DFT results

| Formula | Space group | System | Method | Remark | Result |
|---|---|---|---|---|---|
| monoclinic Co2IrPdSi4 | Pm | m/n superlattice, m = 1, n = 1 | PBEsol | - | mean density of states in a window of roughly ±0.4 eV centred on EF 0.373 states/eV per atom |
| SnGeSeTe | P4mm | - | PET-OMat-S (machine-learned potential) | - | atomic volume 29 Å³ per atom |
| tetragonal Co4Mn2SbTi | P4/nmm | m/n superlattice, m = 2, n = 2 | PET-OMat-S (machine-learned potential) | - | atomic volume 13 Å³ per atom |
| orthorhombic GePdPtSi | Pmc21 | m/n superlattice, m = 1, n = 1 | MACE-MPA-0 (machine-learned potential) | - | atomic volume 16 Å³ per atom |
| Mo2NiAg | Pmm2 | - | EAM (force field) | - | atomic volume 16 Å³ per atom |
| trigonal Al2AsB2N2P | P3m1 | m/n superlattice, m = 2, n = 2 | MACE-MPA-0 (machine-learned potential) | - | atomic volume 12 Å³ per atom |
| hexagonal NbS2Se2W | P-6m2 | m/n superlattice, m = 4, n = 4 | LDA | - | mean density of states in a window of roughly ±0.4 eV centred on EF 0.394 states/eV per atom |
| Bi2SeTe2 | - | sheet, two layers, parallel, Te over Te | PBE | doubtful | ionization potential (IP) 5.7 eV |
| tin dioxide (SnO2) | - | 2D sheet, parallel bilayer, O-on-O stacking | HSEsol | - | ionization potential (IP) 9.6 eV |
| tetragonal Pt3Sb | I4/mmm | - | vdW-DF-C09 | doubtful: it includes the strain energy of another functional's geometry | formation enthalpy -0.1 eV/atom |
| monoclinic CN3Zr4 | C2/m | - | vdW-DF-cx | - | atomic volume 12 Å³ per atom |
| CrFeTe2 | Pmma | 1 + 1 superlattice | PBEsol | not the ground state | mass per unit volume 7.866 g/cc; mean nearest-neighbour (NN) spacing 2.680 Å; unit-cell parameter a 5.436 Å; b 4.056 Å; lattice parameter c 6.952 Å; mean nearest-neighbour (NN) distance of chromium for a coordination number of 8 2.719 Å |
| orthorhombic Si2TaY | Pmc21 | - | r2SCAN+rVV10 | - | calculated band gap 0.0 eV |
| copper(I) iodide (CuI) | - | 2D sheet, bilayer, one layer rotated by 180°, I at the hollow site | revPBE+D3(BJ) | - | calculated minimum direct energy gap 1.920 eV |
| triclinic GeNiRuSi | P1 | m/n superlattice, m = 2, n = 2 | PBE | - | calculated band gap 0.0 eV |
| NaLiAs2Se4 | Cm | 1 + 1 superlattice | PBEsol | doubtful | electron effective mass 0.12 m_e |